Compound  Space group  Method  Remark  ΔE_mix vs. I4mm ScAuAg and I4mm ScPdAg [meV per atom]
orthorhombic Ag2AuPdSc2  Amm2, no. 38  BLYP  doubtful: it includes the strain energy of another functional's geometry  -2.604